DFT results

Interstitial As in wurtzite GaN [P63mc] was studied in DFT-HSE06, where its minimum As–N interatomic distance in charge state +3 equals 1.78 Å, its minimum As–N interatomic distance in charge state +1 equals 1.86 Å, its minimum As–N interatomic distance in charge state 0 equals 1.76 Å and its minimum As–N interatomic distance in charge state -1 equals 1.83 Å. Within DD-RSH-CAM, an arsenic-for-nitrogen substitution (As_N) in tritantalum pentanitride [No. 63] (8f site, 4-fold Ta coordination, ⟨d⟩ = 2.12 Å) (remark: this charge state isn't settled) is found to have a minimum As–N interatomic distance in charge state +3 of 1.93 Å, an arsenic displacement from the lattice site in the +3 charge state of 2.24 Å, a minimum As–N interatomic distance in charge state 0 of 1.98 Å and an arsenic displacement from the lattice site in the 0 charge state of 2.07 Å. Within DFT-HSE06, an arsenic-for-silicon substitution (As_Si) in alpha-trisilicon tetranitride [No. 159] (6c site, 4-fold coordinated by nitrogen, average site–N distance 1.74 Å) is found to have a minimum As–N interatomic distance in charge state +1 of 1.77 Å, an arsenic displacement from the lattice site in the +1 charge state of 0.01 Å, a minimum As–N interatomic distance in charge state -1 of 1.88 Å, an arsenic displacement from the lattice site in the -1 charge state of 1.48 Å, a minimum As–N interatomic distance in charge state -3 of 1.91 Å and an arsenic displacement from the lattice site in the -3 charge state of 1.73 Å. As on C's site in Si2CN4 [Aea2] was studied in DFT-HSE06 (remark: this charge state isn't settled), where its minimum As–N interatomic distance in charge state -3 equals 1.70 Å and its arsenic displacement from the lattice site in the -3 charge state equals 0.97 Å. An arsenic-for-silicon substitution (As_Si) in sinoite (disilicon dinitride oxide) was studied in DFT-HSE06, where its minimum As–N interatomic distance in charge state -4 equals 1.95 Å and its arsenic displacement from the lattice site in the -4 charge state equals 1.28 Å. Within DD-RSH-CAM, an arsenic-for-aluminum substitution (As_Al) in wurtzite aluminium nitride is found to have a minimum As–N interatomic distance in charge state -4 of 2.06 Å and an arsenic displacement from the lattice site in the -4 charge state of 0.73 Å. The arsenic interstitial (As_i) in wurtzite indium mononitride [No. 186] was studied in DD-RSH-CAM, where its minimum As–N interatomic distance in charge state +3 equals 1.87 Å. Within DD-RSH-CAM, an arsenic-for-aluminum substitution (As_Al) in ordered Ga0.125Al0.875N [No. 8] (ordered alloy, Wyckoff position 2a, coordinated by 4 N at an average distance of 1.90 Å) is found to have a minimum As–N interatomic distance in charge state +2 of 1.80 Å, an arsenic displacement from the lattice site in the +2 charge state of 0.01 Å, a minimum As–N interatomic distance in charge state 0 of 1.90 Å, an arsenic displacement from the lattice site in the 0 charge state of 0.04 Å, a minimum As–N interatomic distance in charge state -2 of 1.98 Å and an arsenic displacement from the lattice site in the -2 charge state of 0.53 Å. Within DFT-r2SCAN, the arsenic interstitial (As_i) in YAl3N4 [No. 8] (ordered alloy) (remark: this charge state isn't settled) is found to have a minimum As–N interatomic distance in charge state +3 of 1.88 Å, a minimum As–N interatomic distance in charge state +2 of 1.95 Å, a minimum As–N interatomic distance in charge state +1 of 1.89 Å, a minimum As–N interatomic distance in charge state 0 of 1.85 Å and a minimum As–N interatomic distance in charge state -2 of 2.00 Å. Within DD-RSH-CAM, an arsenic-for-indium substitution (As_In) in ordered In0.125Al0.875N [No. 8] (ordered alloy) is found to have a minimum As–N interatomic distance in charge state +2 of 1.80 Å, an arsenic displacement from the lattice site in the +2 charge state of 0.01 Å, a minimum As–N interatomic distance in charge state 0 of 1.89 Å and an arsenic displacement from the lattice site in the 0 charge state of 0.04 Å. Within DD-RSH-CAM, an arsenic-for-boron substitution (As_B) in Al7BN8 [No. 8] (ordered alloy) (remark: this charge state isn't settled) is found to have a minimum As–N interatomic distance in charge state -4 of 1.97 Å and an arsenic displacement from the lattice site in the -4 charge state of 0.24 Å.